| formula | symmetry | functional | density of states within about 0.4 eV of the Fermi energy [states/eV per atom] |
|---|---|---|---|
| L12 PtPd$_{3}$ | - | r2SCAN | 1.573 |
| HfTaGe | P4/nmm | mBEEF | 0.370 |
| ordered Ca$_{5}$Mg$_{0.5}$Cd$_{0.5}$ | I4/mmm | PBEsol+U+SOC | 1.053 |
| Hf$_{3}$S$_{2}$Se$_{2}$Te$_{2}$ | C2/m | r²SCAN+D3(BJ)-ATM | 0.126 |